RPBE predicts that H diffusion along the Σ9 (221)[1-10] symmetric tilt grain boundary in bcc Mo (remark: the same calculation in r2SCAN missed its lab check) has a segregation energy relative to the most stable site in bulk Mo (negative = favourable) of -0.84 eV.